DFT results

* SiC:P ([P] = 3×10¹⁶ cm⁻³, ε = +0.6%): effective-mass theory with HSE06 parameters and dopant level, in ionisation statistics freeze-out temperature Tf 136 K